Computed values

Task: estimate the TASK on r²SCAN geometries result for bulk GaP (F-43m) in which O substitutes for 6.25% of the P (N_O = 1.5×10²¹ cm⁻³) (periodic charge-neutral doping, pristine r2SCAN lattice constants, SOC not included) (remark: not checked against measurements).
Answer: shift on doping of the lowest level into which the conduction band edge splits (minority spin) -0.708 eV, spectral weight of the lowest level into which the conduction band edge splits (minority spin) 11 %, shift on doping of the second-lowest level into which the conduction band edge splits (minority spin) 0.130 eV and spectral weight of the second-lowest level into which the conduction band edge splits (minority spin) 82 %

Task: estimate the DFT (r2SCAN) result for 4H-SiC (space group P6₃mc) in which Be replaces 6.25% of the C atoms (3.0×10²¹ cm⁻³) (ordered array of neutral impurities on quasi-cubic (k) sites, 4 nearest-neighbor Si, pure host's r2SCAN lattice, local symmetry 3m, spin-orbit coupling neglected) (remark: not checked against measurements; another form is close in energy, and other methods may prefer it).
Answer: shift on doping of the lowest level into which the conduction band edge splits (minority spin) -0.026 eV, spectral weight of the lowest level into which the conduction band edge splits (minority spin) 46 %, shift on doping of the second-lowest level into which the conduction band edge splits (minority spin) 0.422 eV, spectral weight of the second-lowest level into which the conduction band edge splits (minority spin) 27 %, shift on doping of the third-lowest level into which the conduction band edge splits (minority spin) 0.523 eV and spectral weight of the third-lowest level into which the conduction band edge splits (minority spin) 20 %

Q: What does DFT (r2SCAN) give for InP (F-43m) with Cl replacing 3.12% of the P atoms (6.1×10²⁰ cm⁻³) (periodic array of neutral dopants, at the undoped r2SCAN+rVV10 lattice, site symmetry m, no spin-orbit coupling) (remark: not checked against measurements; the host is distorted throughout the cell)?
A: The shift on doping of the lowest level into which the conduction band edge splits is -1.372 eV, the spectral weight of the lowest level into which the conduction band edge splits is 8 %, the shift on doping of the second-lowest level into which the conduction band edge splits is -0.966 eV, the spectral weight of the second-lowest level into which the conduction band edge splits is 8 %, the shift on doping of the third-lowest level into which the conduction band edge splits is 0.106 eV and the spectral weight of the third-lowest level into which the conduction band edge splits is 75 %.

Q: What does DFT (r2SCAN) give for bulk AlSb (F-43m) in which Si substitutes for 6.25% of the Al (N_Si = 1.1×10²¹ cm⁻³) (without spin-orbit coupling, r2SCAN+rVV10 cell size and shape kept as before doping, periodically spaced neutral dopants) (remark: not checked against measurements; its carriers are neither clearly free nor bound; the conduction band edge is ill-defined)?
A: The shift on doping of the lowest level into which the conduction band edge splits is -0.205 eV, the spectral weight of the lowest level into which the conduction band edge splits is 54 %, the shift on doping of the second-lowest level into which the conduction band edge splits is 0.064 eV and the spectral weight of the second-lowest level into which the conduction band edge splits is 43 %.